Calculated properties

PBE gives Mn substituting for Sn in SnGe5 (space group P3m1) (1 in 4) a unit cell dimension a of 4.117 Å, a c-axis length of 10.31 Å, a mean distance between the dopant and its 4 nearest neighbours of 2.448 Å and a volumetric strain based on volume per atom of -2.729 %.

rev-vdW-DF2 predicts that Br substituting for S in 2H-WS2 (space group P63/mmc) (1 in 16) has a unit cell dimension a of 3.169 Å, a c-axis length of 12.52 Å, a mean distance between the dopant and its 3 nearest neighbours of 2.655 Å and a volumetric strain based on volume per atom of 1.007 %.

PBE gives PdAuSn8 (space group C222, orthorhombic) a unit cell dimension a of 6.594 Å, a unit cell dimension b of 11.73 Å, a c-axis length of 6.633 Å, a ρ_calc of 8.110 g/cc, a mean NN distance of 2.844 Å and a smallest interatomic separation of 2.831 Å.

PBE gives a substitutional Al impurity at the Zn site (Al_{Zn}) (site 3 of 3) in MgCd2Zn3O6 (space group P3m1, trigonal) (11.1% Al substitution) a unit cell dimension a of 3.369 Å, a c-axis length of 16.73 Å, a mean distance between the dopant and its 4 nearest neighbours of 1.825 Å and a volumetric strain based on volume per atom of -0.790 %.